formula  symmetry  method  frequency of the lowest Γ-point optical mode (negative values denote imaginary frequencies) [1/cm]
Ga3AgP2Se2  P-4m2  DFT-r2SCAN  32.11
Sc2YGaN4  C2/m  HISS  -102.3